Formula, Symmetry, Case, Theory, Calculated minimum direct band gap [eV], measured
ordered AlP0.6As0.4, I-4m2, -, PBE0, 3.030, -
TlKCl2, R-3m, -, WC, 3.610, -
Cs2NaIrCl6, Fm-3m, -, DFT-r2SCAN, 1.934, -
MgCu2SiTe3Se, Cm, -, rMGGAC, 1.466, -
PtS, P42/m, -0.75% biaxial strain in the (001) plane, LAK, 0.601, unstrained PtS (P42/mmc): band gap 0.64 eV (thermal gap)
In3Ga2Al2As7, I-4m2, -, DFT-r2SCAN, 0.784, -
GaBr2I, P-1, under 8 GPa pressure, rVV10, 1.990, -
AlBAs2, R3m, at 20 GPa, DFT-r2SCAN, 1.208, -
LiMgGaO3, Imm2, constrained to the LiMgInO3 lattice, DSH, 5.337, -
K2NaPO4, I-4, -, DFT-HSE06, 6.053, -
ordered Mg0.5Cd0.5Te, P-4m2, -, M05, 3.365, -
Pb2HfTiO6, Imm2, under 4 GPa pressure, MS0, 2.054, -